Simulation summary

formula; space group; case; functional; remark; result
FeRbS2O8; P-3; -; GGA-PBEsol; not the ground state; maximum atom-resolved spin moment 3.950 μB
AlCrF6; R-3; -; r²SCAN+rVV10; -; maximum atom-resolved spin moment 2.550 μB
ferroelectric NbLiO3; -; point defect As(Li), substitution level 1/8; optB88-vdW; -; maximum atom-resolved spin moment 0.000 μB
ordered Cd0.125Zn0.875O; P3m1; neutral point defect V(Zn) (site 3 of 7), supercell size: 48 atoms; r2SCAN meta-GGA; -; maximum atom-resolved spin moment 0.392 μB
Ba2UCoO6; Fm-3m; -; HSE06 hybrid DFT; -; maximum atom-resolved spin moment 2.641 μB
ZnNiGeO4; Cmcm; -; MS2; not the ground state; maximum atom-resolved spin moment 1.711 μB
VBaS3 (110); C2221; slab thickness = 22.9 Å; HSE06 hybrid DFT; -; maximum atom-resolved spin moment 1.050 μB
CrPO5; P4/n; two-dimensional crystal, 2 ML; HISS; -; maximum atom-resolved spin moment 0.996 μB
CoFCl; P21/m; two-dimensional crystal, 2 ML; sX-LDA; -; maximum atom-resolved spin moment 2.828 μB
NiBa2N2 (001); I4/mmm; slab thickness = 18.9 Å; GGA-PBEsol; -; maximum atom-resolved spin moment 0.942 μB
ScAgH4Cr2O10; P-1; neutral point defect H(i), supercell size: 36 atoms; r2SCAN meta-GGA; doubtful: differences from other cells or methods may come from unequal k-meshes, smearings or other settings; maximum atom-resolved spin moment 0.804 μB
MoLa3O6; R-3; neutral point defect H(i), supercell size: 40 atoms; GGA-PBEsol; not the ground state; maximum atom-resolved spin moment 1.875 μB
Sr2IrCuO6; I4/m; (100) surface, 5.3 Å film; r2SCAN meta-GGA; not the ground state; maximum atom-resolved spin moment 0.450 μB
V2CGe (11-20); R3m; slab thickness = 7.4 Å; r2SCAN meta-GGA; doubtful; maximum atom-resolved spin moment 0.985 μB
CrRb3H6 (110); Fm-3m; slab thickness = 6.2 Å; r²SCAN+rVV10; -; maximum atom-resolved spin moment 2.337 μB
Sr2MnO3Cl; P4/nmm; (100) surface, 5.8 Å film; r2SCAN meta-GGA; -; maximum atom-resolved spin moment 3.403 μB
NpNaCO5; Pmn21; -; HSEsol; -; maximum atom-resolved spin moment 1.560 μB
ZrV2MgO6; R3; -; GGA-PBEsol; -; maximum atom-resolved spin moment 1.564 μB
CrBr2; P42/mnm; -; r²SCAN+SOC; -; "maximum atom-resolved spin moment 3.830 μB; maximum absolute site-resolved orbital moment m_orb 0.004 μB"
Cu2MoBr6; R-3; sheet, 2 layers; HSE03; -; maximum atom-resolved spin moment 1.787 μB
M-type TaYO4; -; point defect H(O) (3-fold site), substitution level 1/16; GGA-PBEsol; doubtful: differences from other cells or methods may come from unequal k-meshes, smearings or other settings; maximum atom-resolved spin moment 0.286 μB
HfCs2F4Cl2; C2/m; neutral point defect V(Cl), supercell size: 36 atoms; HSE06 hybrid DFT; doubtful: differences from other cells or methods may come from unequal k-meshes, smearings or other settings; maximum atom-resolved spin moment 0.131 μB
Pt3VS2Se6; Pm; two-dimensional crystal, 2 ML; r²SCAN+D3(BJ); -; maximum atom-resolved spin moment 1.382 μB
Pt2VS4Te2; C2/m; -; r2SCAN meta-GGA; -; maximum atom-resolved spin moment 1.541 μB
FeBaS2O8; P-3; -; r²SCAN+rVV10; -; maximum atom-resolved spin moment 3.592 μB
monoclinic WZnO4; -; point defect Re(W), substitution level 1/4; r2SCAN meta-GGA; doubtful: differences from other cells or methods may come from unequal k-meshes, smearings or other settings; maximum atom-resolved spin moment 0.446 μB
TaGdNaKO5; P4/nmm; -; r2SCAN meta-GGA; -; maximum atom-resolved spin moment 6.944 μB
Hf2Ba3O7; I4/mmm; vanadium substitutional on Hf, substitution level 1/4; MS-PBEl; -; maximum atom-resolved spin moment 0.988 μB
Ni2PtMnN; P4/mmm; -; HISS; -; maximum atom-resolved spin moment 3.739 μB
Co3Ir4Fe; I4/mmm; neutral point defect Fe(Ir), supercell size: 32 atoms; HSE06 hybrid DFT; -; maximum atom-resolved spin moment 3.535 μB
Cu2Ni3Ir; P-3m1; -; MVS; doubtful; maximum atom-resolved spin moment 0.968 μB
AlGa6As7; R3; neutral point defect V(As) (site 3 of 3), supercell size: 42 atoms; DD-PBE0; -; maximum atom-resolved spin moment 0.112 μB